DFT results

Calculations on La3Ru2Zn9 in Immm with r2SCAN yield a field gradient Vzz (Ru) of -3.95 ×10²¹ V/m², a field gradient's asymmetry (Ru) of 0.71, a quadrupole coupling size (Ru) of 43.9 MHz and a highest NQR line (Ru) of 12.2 MHz. Calculations on tetragonal Sr2MgPd4Si3 in P-4m2 with r2SCAN yield an absorption of a small sphere in water (400 to 700 nm) of 34 μm²/μm³ and an absorption of a small sphere in water (700 to 1350 nm) of 6.1 μm²/μm³. With r2SCAN, we obtain for rhombohedral Co2NiCu in R-3m a states at the Fermi level per eV per atom of its element (Co 3d) of 0.88, a states at the Fermi level per eV per atom of its element (Ni 3d) of 1.02 and a states at the Fermi level per eV per atom of its element (Cu 3d) of 0.17. With r2SCAN+rVV10, we obtain for K6OBr4 in R-3c a nearest neighbours (K–O) of 2.57 Å and a nearest neighbours (K–Br) of 3.20 Å. Calculations on Bi3OsO8 in P-1 with r2SCAN yield a nearest neighbours (Os–O) of 1.79 Å and a nearest neighbours (Bi–O) of 2.18 Å. With r2SCAN, we obtain for the 99Ru Mössbauer spectrum of RbCuRuF6 in C2/c an isomer shift against Ru metal (Ru) of -0.73 mm/s, a quadrupole coupling (Ru) of -1.34 mm/s, a field gradient Vzz (Ru) of -17.2 ×10²¹ V/m² and a field gradient's asymmetry (Ru) of 0.59. With r2SCAN, we obtain for tetragonal Hf4CoAu in P4/mmm a log moment slope with log volume of 1.76 and a hydrostatic bulk modulus of 136 GPa. Calculations on rhombohedral Li4CeY3S8 in R-3m with r2SCAN shifted to the HSE06 gap yield a refractive index at long wavelengths of 2.15, an electronic permittivity of 4.62, a refractive index at 589 nm of 2.21, a birefringence at long wavelengths of 0.080, a birefringence at 589 nm of 0.094 and an onset of direct absorption at 1 per μm of 2.97 eV. Calculations on tetragonal Cs4SnS4 in P4_2/nmc with r2SCAN+rVV10 yield a field gradient Vzz (Cs) of -5.89 ×10²¹ V/m², a field gradient's asymmetry (Cs) of 0.75, a quadrupole coupling size (Cs) of 0.488 MHz, a highest NQR line (Cs) of 0.098 MHz, a field gradient Vzz (Sn) of 0.96 ×10²¹ V/m² and a field gradient's asymmetry (Sn) of 0.00. With r2SCAN+rVV10 shifted to the HSE06 gap, we obtain for orthorhombic Cs2OSeCl4 in Cmcm a refractive index at long wavelengths of 1.87, an electronic permittivity of 3.51, a refractive index at 589 nm of 1.95, a birefringence at long wavelengths of 0.264, a birefringence at 589 nm of 0.330 and a Abbe number of 15. With r2SCAN, we obtain for hexagonal Mg5Ag4 in P6_3/mcm a resistivity times mean free path along worst axis of 17.7 ×10⁻¹⁶ Ω m². With r2SCAN, we obtain for hexagonal Ca3PtGa3Si2 in P-62m an elastic constant (C11) of 125 GPa, an elastic constant (C12) of 40.2 GPa, an elastic constant (C13) of 49.9 GPa, an elastic constant (C33) of 155 GPa and an elastic constant (C44) of 68.0 GPa. Calculations on tetragonal YPd2P2 in I4/mmm with r2SCAN yield an energy of formation of -1.02 eV/atom. With HSE06, we obtain for Sr2GeO4 in Pna21 a calculated least direct gap of 5.47 eV and a calculated band gap with spin-orbit coupling of 5.47 eV. With HSE06, we obtain for orthorhombic Eu2Si5N8 in Pmn2_1 a calculated band gap of 2.49 eV. Calculations on orthorhombic Sr2Ag3Sn in Pmc2_1 with r2SCAN yield a states at the Fermi level per eV per atom of its element (Sr 4d) of 0.71, a states at the Fermi level per eV per atom of its element (Ag 4d) of 0.044, a states at the Fermi level per eV per atom of its element (Sn 5s) of 0.055 and a states at the Fermi level per eV per atom of its element (Sn 5p) of 0.93. Calculations on orthorhombic Ta4NbRu in Cmmm with r2SCAN yield a field gradient Vzz (Nb) of -3.85 ×10²¹ V/m², a field gradient's asymmetry (Nb) of 0.02, a quadrupole coupling size (Nb) of 29.8 MHz, a highest NQR line (Nb) of 4.96 MHz, a field gradient Vzz (Ru) of 4.79 ×10²¹ V/m² and a field gradient's asymmetry (Ru) of 0.43. Calculations on rhombohedral ScGaO3 in R-3 with HSE06 yield a calculated least direct gap of 6.29 eV and a calculated band gap with spin-orbit coupling of 6.20 eV. Calculations on NaLi2AcBi2 in P-3m1 with r2SCAN+rVV10 yield a distance to the next valence band of 0.08 eV. With r2SCAN+U, we obtain for NiPtTaO6 in P42nm a hydrostatic bulk modulus of 206 GPa. Calculations on hexagonal Ti2PdAuAl2 in P-6m2 with r2SCAN yield a magnetisation of 0.23 T and a spin polarisation at Fermi level of 4 %. With r2SCAN, we obtain for 6H-perovskite Ba3TmRu2O9 an energy of formation of -2.55 eV/atom. With r2SCAN, we obtain for Sr3P3N7 in P2/c an electron density of states mass of 2.0 m_e, an effective density of conduction states at 300 K of 7e+19 per cm³, a distance to the next conduction band of 0.09 eV, a hole mass of 1.7 m_e, a hole density of states mass of 3.8 m_e and an effective density of valence states at 300 K of 1.9e+20 per cm³. Calculations on Sc2Hf2Co3 in R-3m with r2SCAN yield a nearest neighbours (Hf–Co) of 2.60 Å and a nearest neighbours (Sc–Co) of 2.70 Å.